First-principles data

Task: estimate the mBEEF result for orthorhombic Ag$_2$Al$_2$Co in Imm2.
Answer: density of states within about 0.2 eV of the Fermi level 0.391 states/eV per atom

Q: What does GGA-PBEsol give for orthorhombic CPV$_3$ in Cmcm (ε$_{biax}$ = +0.5% in the (001) plane)?
A: The density of states within about 0.2 eV of the Fermi level is 0.738 states/eV per atom, the energy relative to the unstrained cell is 0.515 meV/atom and the mean in-plane stress, positive in tension is 1.699 GPa.

Q: What does GGA-PBEsol give for orthorhombic Ge$_3$Hf$_4$SiTi$_2$ in Amm2 (uniaxial strain ε = -1.2% along [100])?
A: The density of states within about 0.2 eV of the Fermi level is 0.845 states/eV per atom, the energy relative to the unstrained cell is 1.257 meV/atom and the uniaxial stress, positive in tension is -1.919 GPa.

Task: estimate the DFT-LDA result for tetragonal Ca$_2$O$_4$Rh in I4/mmm.
Answer: density of states within about 0.2 eV of the Fermi level 0.617 states/eV per atom, largest spin moment on one atom 0.000 μB and spin polarisation near the Fermi level -2.50 %

Q: What does GGA-PBEsol give for orthorhombic CuGe$_6$Y$_2$ in Amm2?
A: The density of states within about 0.2 eV of the Fermi level is 0.223 states/eV per atom.

Task: estimate the GGA-PBEsol result for tetragonal CrNi$_8$ in I4/mmm.
Answer: density of states within about 0.2 eV of the Fermi level 1.466 states/eV per atom, spin polarisation near the Fermi level -22.62 % and largest spin moment on one atom 0.192 μB

Task: estimate the HSE result for A15 IrNb$_3$ (uniaxial strain ε = +1% along [111]).
Answer: density of states within about 0.2 eV of the Fermi level 0.272 states/eV per atom

Q: What does r²SCAN give for orthorhombic CCdHfZr in Amm2 ([100], [010] shear strain component = +2.25%)?
A: The density of states within about 0.2 eV of the Fermi level is 0.335 states/eV per atom, the energy relative to the unstrained cell is 2.688 meV/atom and the shear stress is 2.206 GPa.

Q: What does r²SCAN give for hexagonal AsC$_2$SbSc$_4$ in P$\bar{6}$m2 (ε$_{biax}$ = +1% in the (11$\bar{2}$0) plane)?
A: The density of states within about 0.2 eV of the Fermi level is 0.262 states/eV per atom, the energy relative to the unstrained cell is 1.484 meV/atom and the mean in-plane stress, positive in tension is 1.700 GPa.

Task: estimate the GGA-PBEsol result for orthorhombic BiSb$_3$Y$_4$ in Cmmm.
Answer: density of states within about 0.2 eV of the Fermi level 0.153 states/eV per atom

Task: estimate the GGA-PBEsol result for hexagonal CoGe$_2$Ir$_3$ in P$\bar{6}$m2 (at 4 gigapascals).
Answer: density of states within about 0.2 eV of the Fermi level 0.602 states/eV per atom

Q: What does DFT-LDA give for monoclinic Ag$_2$Al$_5$Cu$_3$ in Cm ((100) plane strained biaxially by -2.4%, remaining dimensions unchanged)?
A: The density of states within about 0.2 eV of the Fermi level is 0.221 states/eV per atom.

Task: estimate the DFT-LDA result for hexagonal CV in P$\bar{6}$m2.
Answer: density of states within about 0.2 eV of the Fermi level 1.123 states/eV per atom, mean Fermi velocity 2.499 10⁵ m/s and largest spin moment on one atom 0.000 μB

Q: What does mBEEF give for LuAg2 in P6/mmm?
A: The density of states within about 0.2 eV of the Fermi level is 0.570 states/eV per atom and the mean Fermi velocity is 6.276 10⁵ m/s.

Q: What does HSE give for rhombohedral AsSc$_2$Te in R$\bar{3}$m (+3% [11$\bar{2}$0] uniaxial strain, lateral dimensions fixed)?
A: The density of states within about 0.2 eV of the Fermi level is 0.396 states/eV per atom, the mean Fermi velocity is 5.463 10⁵ m/s, the energy relative to the unstrained cell is 8.930 meV/atom and the uniaxial stress, positive in tension is 4.033 GPa.

Q: What does HLE17 give for tetragonal InMg$_4$Pd$_3$ in P4/mmm (uniaxial strain ε = -2.4% along [001])?
A: The density of states within about 0.2 eV of the Fermi level is 0.324 states/eV per atom.

Q: What does GGA-PBEsol give for monoclinic Au$_2$Ca$_2$GaSn$_3$ in Cm (at 0.5 gigapascals)?
A: The density of states within about 0.2 eV of the Fermi level is 0.339 states/eV per atom.

Q: What does MS-PBEl give for cubic CuInPdZr in F$\bar{4}$3m?
A: The density of states within about 0.2 eV of the Fermi level is 0.386 states/eV per atom and the mean Fermi velocity is 4.870 10⁵ m/s.

Q: What does MVS give for rhombohedral AgF$_6$Pt in R$\bar{3}$ (at 4 gigapascals)?
A: The density of states within about 0.2 eV of the Fermi level is 1.032 states/eV per atom.

Q: What does GGA-PBEsol give for trigonal Bi$_2$O$_6$Sn in P$\bar{3}$1m (at 7.5 gigapascals)?
A: The density of states within about 0.2 eV of the Fermi level is 0.330 states/eV per atom.

Q: What does r²SCAN give for orthorhombic CrTe$_2$ in Pnnm (remark: not the ground state)?
A: The density of states within about 0.2 eV of the Fermi level is 0.556 states/eV per atom and the largest spin moment on one atom is 3.139 μB.

Q: What does MS-PBEl give for tetragonal PdTa in P4/nmm (uniaxial strain ε = -2% along [100])?
A: The density of states within about 0.2 eV of the Fermi level is 0.525 states/eV per atom, the mean Fermi velocity is 4.656 10⁵ m/s, the energy relative to the unstrained cell is 2.590 meV/atom and the uniaxial stress, positive in tension is -2.344 GPa.

Task: estimate the LDA (VWN) result for rhombohedral GeSb$_2$Te$_4$ in R$\bar{3}$m.
Answer: density of states within about 0.2 eV of the Fermi level 0.328 states/eV per atom

Q: What does HSE give for CrB-type BMn (ε$_{biax}$ = +1.6% in the (010) plane)?
A: The density of states within about 0.2 eV of the Fermi level is 0.259 states/eV per atom, the spin polarisation near the Fermi level is -2.43 % and the largest spin moment on one atom is 2.691 μB.